{"compound": "La3Pd2ZnIn3", "space_group": "P-62m", "system": "(10-10) surface, ending in half a plane of LaZnIn over In", "method": "r2SCAN", "surface energy [J/m^2]": 1.15}
{"compound": "lead chlorophosphate (Pb5(PO4)3Cl)", "space_group": "P6_3/m", "system": "(10-10)-oriented surface, Pb termination above 2 O, from the bulk band edges", "method": "HSE06", "ionization energy [eV]": 6.53}